First-principles data

free-standing ZrO2 slab (parent phase: antipolar orthorhombic Pbca, orientation: (210), cation layers: 8), indices in the a, b, c = 10.1, 5.3, 5.1 Å setting, adsorbate-free
functional: one-shot HSE06 on r2SCAN+rVV10 orbitals and geometries
remark: not checked against measurements; the k-mesh can miss a band edge
E_vac − E_VBM averaged over both surfaces: 6.65 eV
EA (average of both surfaces): 1.47 eV
calculated bandgap (counting any surface states): 5.18 eV

m-Hf0.5Zr0.5O2 (100) slab in vacuum (P21/c, 6 cation layers), ordering: alternating Hf/Zr planes, surface substitution: O → 2 F, substitutions per face per cell: 1, cell area: 27 Å²
functional: one-shot HSE06 on r2SCAN+rVV10 orbitals and geometries
remark: this method missed its lab check; the k-mesh can miss a band edge
bulk-based ionization potential (IP) of the surface with higher E_vac: 9.83 eV
bulk-based ionization potential (IP) of the surface with lower E_vac: 9.72 eV

a free-standing (100) film of 6 cation layers cut from polar orthorhombic (Pca21) HfO2, polar axis c, with 1 × (O replaced by 2 F) on each face per 25 Å² cell
functional: HSE06 on r2SCAN+rVV10 geometries
remark: this method missed its lab check; the k-mesh can miss a band edge
ionization energy from the bulk VBM averaged over both surfaces: 9.10 eV

a free-standing (100) film of 6 cation layers cut from rutile (P42/mnm) TiO2, 2×2 cell, with 3 H2O taken up on each face per 54 Å² cell
functional: r2SCAN+rVV10
remark: the same calculation in HSE06 missed its lab check; sensitive to the arrangement of H; the k-mesh can miss a band edge
ionization energy from the bulk VBM averaged over both surfaces: 6.51 eV